DFT results

4H-SiC [P63mc], P on Si's site next to interstitial O, 4H polytype, charge 0, spin 1/2, on the hexagonal site of Si, about Cs symmetry, nucleus: C with 1 P at 1.83 Å and 3 Si at 1.84 to 1.90 Å, 1.83 Å from the atom with the most spin | r2SCAN on HSE06 geometries (remark: this charge is never the stable one; in a test radical the isotropic part was over 25% off the all-electron value) | ¹³C isotropic hyperfine parameter a_iso: 69.1 MHz | ¹³C anisotropic hyperfine parameter b (A∥ = a + 2b): 5.96 MHz